Formula, Case, Theory, Remark, Core-level O 1s binding-energy shift (relative to its element's mean in the defect-free film) [eV]
amorphous InGaZnO4 of low density (5.24 g/cm³), "O atom (neighbours Zn at 1.92 Å (which has 4 O), Zn at 2.11 Å (5 O), In at 2.12 Å (6 O), In at 2.16 Å (6 O)), defect-free, quenched sample 2", LAK ΔSCF on r2SCAN geometries, not checked against measurements; a learned potential made the glass, -0.47